First-principles data

## Mg2ScTi3S8 (R-3m, rhombohedral), double counting: fixed, bands: r2scan, kelvin: 600
r2SCAN+DMFT at 600 K with a fixed double counting, paramagnetic results
paramagnet's gap by DMFT: 0.0 eV
paramagnet's largest lasting local moment along one axis by DMFT: 0.68 μB
largest instantaneous local moment along one axis by DMFT: 1.51 μB

## Sc2VN3 (P-3m1, trigonal), double counting: fixed, bands: pbesol, kelvin: 600
PBEsol+DMFT at 600 K with a fixed double counting, paramagnetic results
paramagnet's gap by DMFT: 0.0 eV
mass enhancement by DMFT: 1.75
electronic heat capacity coefficient γ by DMFT, per formula unit: 7.0 mJ/(mol K²)
paramagnet's largest lasting local moment along one axis by DMFT: 0.66 μB
largest instantaneous local moment along one axis by DMFT: 1.87 μB

## CrRu4Ga2Al (I4_1/amd, tetragonal)
PBEsol+DMFT at 600 K with a fixed double counting, paramagnetic results
paramagnet's gap by DMFT: 0.0 eV
mass enhancement by DMFT: 2.00
instantaneous local moment by DMFT: 2.58 μB
lasting local moment by DMFT: 1.90 μB

## Ti2ReAl (Cmcm), double counting: fixed, bands: r2scan, kelvin: 600
r2SCAN+DMFT at 600 K with a fixed double counting, paramagnetic results
paramagnet's gap by DMFT: 0.0 eV
mass enhancement by DMFT: 1.11
electronic heat capacity coefficient γ by DMFT, per formula unit: 1.9 mJ/(mol K²)
paramagnet's largest lasting local moment along one axis by DMFT: 0.07 μB
largest instantaneous local moment along one axis by DMFT: 1.58 μB

## FeCo2RhPd2 (Amm2, orthorhombic), double counting: fixed, bands: pbesol, kelvin: 600
PBEsol+DMFT at 600 K with a fixed double counting, paramagnetic results
paramagnet's gap by DMFT: 0.0 eV
paramagnet's largest lasting local moment along one axis by DMFT: 2.81 μB
largest instantaneous local moment along one axis by DMFT: 2.97 μB

## Ni3Pd4Ag (P4/mmm, tetragonal), double counting: fixed, bands: pbesol, kelvin: 600
PBEsol+DMFT at 600 K with a fixed double counting, paramagnetic results
paramagnet's gap by DMFT: 0.0 eV
mass enhancement by DMFT: 2.21
electronic heat capacity coefficient γ by DMFT, per formula unit: 94.3 mJ/(mol K²)
paramagnet's largest lasting local moment along one axis by DMFT: 0.63 μB
largest instantaneous local moment along one axis by DMFT: 1.07 μB

## HfTi7 (P63/mmc), double counting: fixed, bands: pbesol, kelvin: 600
PBEsol+DMFT at 600 K with a fixed double counting, paramagnetic results
paramagnet's gap by DMFT: 0.0 eV
mass enhancement by DMFT: 1.23
electronic heat capacity coefficient γ by DMFT, per formula unit: 34.3 mJ/(mol K²)
paramagnet's largest lasting local moment along one axis by DMFT: 0.24 μB
largest instantaneous local moment along one axis by DMFT: 1.69 μB

## Co2ZnB (P-6m2, hexagonal), double counting: fixed, bands: pbesol, kelvin: 600
PBEsol+DMFT at 600 K with a fixed double counting, paramagnetic results
paramagnet's gap by DMFT: 0.0 eV
mass enhancement by DMFT: 1.60
electronic heat capacity coefficient γ by DMFT, per formula unit: 12.6 mJ/(mol K²)
lasting local moment by DMFT: 0.30 μB
largest instantaneous local moment along one axis by DMFT: 1.42 μB

## MnCoGe4 (I4/m, tetragonal)
r2SCAN+DMFT at 600 K with a fixed double counting, paramagnetic results
paramagnet's gap by DMFT: 0.0 eV
largest instantaneous local moment along one axis by DMFT: 3.34 μB
paramagnet's largest lasting local moment along one axis by DMFT: 3.10 μB

## FeNi4GeTe2 (R3m, rhombohedral), double counting: fixed, kelvin: 600
r2SCAN+DMFT at 600 K with a fixed double counting, paramagnetic results
paramagnet's gap by DMFT: 0.0 eV
paramagnet's largest lasting local moment along one axis by DMFT: 2.40 μB
largest instantaneous local moment along one axis by DMFT: 2.68 μB

## Fe6BeSi (P-6m2, hexagonal), double counting: fixed, bands: r2scan, kelvin: 600
r2SCAN+DMFT at 600 K with a fixed double counting, paramagnetic results
paramagnet's gap by DMFT: 0.0 eV
paramagnet's largest lasting local moment along one axis by DMFT: 1.15 μB
largest instantaneous local moment along one axis by DMFT: 2.04 μB

## V4Mn2C5 (C2/m, monoclinic), double counting: fixed, bands: r2scan, kelvin: 600
r2SCAN+DMFT at 600 K with a fixed double counting, paramagnetic results
paramagnet's gap by DMFT: 0.0 eV
largest instantaneous local moment along one axis by DMFT: 2.28 μB